First-principles data

Compound	Method	Remark	Defect formation energy (DFE) at q = 0, Mo-rich, with Y relative to hcp Y and H relative to H2 gas [eV]	Defect formation energy (DFE) at q = 0, S-rich, with Y relative to hcp Y and H relative to H2 gas [eV]
Y on Mo's site beside an adatom of H in free-standing monolayer 2H-MoS2	r2SCAN+rVV10	the same atoms are lower as another defect; a lower bound, as the guest's own compounds aren't counted; not checked against measurements	1.00	-1.78